DFT results

diamond cubic Si in Fd-3m, interstitial Y, charge +2, spin 1/2, about C3v symmetry, nucleus: Si with 4 Si at 2.35 to 2.36 Å, 6.11 Å from the atom with the most spin, mean of 6 alike by PBEsol on HSE06 geometries (remark: the isotropic part lacks core polarization) → ²⁹Si isotropic hyperfine coupling constant -7.80 MHz, axial spin-dipolar term b of the ²⁹Si A-tensor (A∥ = a_iso + 2b) -0.40 MHz
β-N4Si3 in P6_3/m, #176, nitrogen-site germanium, charge +2, spin 1/2, on the N site with 3 Si at a mean 1.73 Å, about C1 symmetry, nucleus: Si with 3 N at 1.69 to 1.72 Å and 1 Ge at 2.23 Å, 2.23 Å from the atom with the most spin by PBEsol on HSE06 geometries (remark: this charge is never the stable one; the isotropic part lacks core polarization) → ²⁹Si isotropic hyperfine coupling constant -15.3 MHz, axial spin-dipolar term b of the ²⁹Si A-tensor (A∥ = a_iso + 2b) -3.57 MHz